Calculated properties

Calculations on the zinc palladium fluoride Zn2PdF6 (space group P-31m) with r²SCAN yield a cell volume per atom of 12.2 Å³/atom. With r²SCAN, we obtain for the La-Mg-Ag-In compound LaMgAg2In2 (space group P-3m1) a mean imaginary part of the interband dielectric function from 800 to 2500 nm of 31.